Computed values

1. trigonal Mn2FePt9 (P-3m1, #164): DFT-HSE06 formation energy per atom -0.57 eV atom⁻¹
2. tetragonal LaPdZnGe2 (I-4m2, #119), biaxially strained by -1% in the (110) plane: DFT-HSE06 theoretical band gap E_g 0.00 eV
3. LiCu3TiTe4 (P-43m): WC average volume per atom 24.2 Å^3/atom
4. orthorhombic Hf3NbN4 (Pmmm, #47): MACE-MPA-0 (machine-learned potential) compression modulus 273 GPa
5. trigonal KCaBiI6 (P312, #149): DFT-HSE06 theoretical minimum vertical band gap 3.680 eV
6. monoclinic In2BiSbSe4 (P2/m, #10), biaxially strained by +1.6% in the (001) plane: r²SCAN+SOC theoretical band gap E_g 0.00 eV
7. orthorhombic Hf3Rh6Zn2Ga (Immm, #71), at p = 10 GPa: TM theoretical band gap E_g 0.00 eV
8. orthorhombic MoTaW4 (Cmmm, #65): LDA (VWN) density of states within about 0.2 eV of the Fermi energy 0.414 states/eV per atom
9. TiRuNiAl (P4mm): DFT-r2SCAN single-crystal elastic constant C13 119.5 GPa, single-crystal elastic constant C33 357.9 GPa, single-crystal elastic constant C44 91.76 GPa, Poisson's ratio (Hill) 0.284, polycrystalline longitudinal sound velocity 6.760 km/s, transverse elastic wave velocity in the polycrystal 3.715 km/s
10. tetragonal AlSb2O4Br (P4/mmm, #123): DFT (LDA) hole effective mass m_h* harmonically averaged over directions 0.614 m₀
11. monoclinic Na2Pb2S3 (C2/m, #12), +1.5% [001] uniaxial strain, lateral dimensions fixed: r²SCAN+rVV10+SOC energy difference ΔE with respect to the unstrained lattice 0.650 meV atom⁻¹, uniaxial tensile stress (negative in compression) 0.494 GPa
12. monoclinic ordered Ga0.5Al0.5Sb (P2/m, #10): DFT-r2SCAN compression modulus 52 GPa
13. Y4S3O4 (Amm2): DFT-HSE06 theoretical minimum vertical band gap 3.083 eV, hole effective mass m_h* harmonically averaged over directions 0.821 m₀
14. rhombohedral Zn3In (R-3m, #166): DFT-r2SCAN average volume per atom 17.6 Å^3/atom
15. tetragonal WCu2Al (P4mm, #99): MACE-MPA-0 (machine-learned potential) (remark: without LO-TO splitting) highest optical phonon frequency at Γ 273 cm⁻¹
16. tetragonal ordered Ba0.5Ca0.5Mg (P4/mmm, #123): DFT-r2SCAN density of states within about 0.2 eV of the Fermi energy 0.885 states/eV per atom, mean magnitude of the group velocity on the Fermi surface 4.119 10⁵ m/s
17. rock-salt YN (Fm-3m), -1.5% uniaxial strain along [001]: DFT-HSE06 density 5.926 g cm⁻³, average nearest-neighbor distance 2.404 angstrom, minimum first-shell coordination distance d_min of N 2.404 angstrom, longest N bond length in the first coordination shell 2.449 angstrom, strain averaged over the two transverse directions 0.329 %; vs experimental value: unstrained YN (cubic, Fm-3m): density = 5.9 g/cm³ (theoretical (fully dense) density)
18. tetragonal SrAl2S4 (I422, #97): DFT-HSE06 lowest optical-branch frequency at the BZ center (negative for an imaginary mode) 61.27 cm⁻¹
19. Ca4Au2SbP (P2/m): PET-OMat-S (machine-learned potential) lowest optical-branch frequency at the BZ center (negative for an imaginary mode) 37.21 cm⁻¹
20. orthorhombic BeCd2O3 (Imm2, #44): DFT-r2SCAN (remark: without LO-TO splitting) highest optical phonon frequency at Γ 762 cm⁻¹
21. tetragonal InGa2Bi3 (I-4m2, #119), keeping the InGa2Sb3 lattice: HISS theoretical band gap E_g 0.00 eV
22. monoclinic La4N2S3 (C2/c, #15), +3% [010] uniaxial strain, lateral dimensions fixed: DFT-HSE06 theoretical minimum vertical band gap 2.653 eV
23. AuBiOS (Cmme): DFT-r2SCAN cell length a 5.639 angstrom, lattice constant b 5.664 angstrom, length of lattice vector c 9.236 angstrom, density 10.22 g cm⁻³, average nearest-neighbor distance 2.368 angstrom
24. orthorhombic ordered Cs0.5K0.5S (Imm2, #44): SevenNet-0 (machine-learned potential) compression modulus 14 GPa
25. trigonal Be3HgS3Se (P3m1, #156): DFT-HSE06 theoretical minimum vertical band gap 2.161 eV
26. KCaSb (P4/nmm): PBEsol on HSE06 bands with spin–orbit coupling spherically averaged electron mobility μ_n (300 K) 58.85 cm²/(V s), mobility of electrons within the basal plane at T = 300 K 60.98 cm²/(V s), electron mobility along the c axis at 300 K 54.61 cm²/(V s)
27. tetragonal ordered AlP0.8As0.2 (I-4m2, #119): DD-r²SCANH theoretical minimum vertical band gap 2.656 eV
28. monoclinic YClBr2 (C2/m, #12), biaxially strained by +2.25% in the (001) plane: HSE06+D3 theoretical minimum vertical band gap 5.429 eV, energy difference ΔE with respect to the unstrained lattice 3.804 meV atom⁻¹, average in-plane normal stress (+ tensile, − compressive) 0.815 GPa
29. orthorhombic ordered KNa0.5Li0.5S0.5Se0.5 (Pmm2, #25): vdW-DF-cx theoretical band gap E_g 2.57 eV
30. tetragonal HfZr2Au (P4/mmm, #123): r²SCAN+SOC formation energy per atom -0.35 eV atom⁻¹
31. tetragonal YGaN2 (I-42d, #122): DFT-r2SCAN hole effective mass m_h* harmonically averaged over directions 1.092 m₀
32. V4N2AsSb (P-6m2): DFT-HSE06 formation energy per atom -0.69 eV atom⁻¹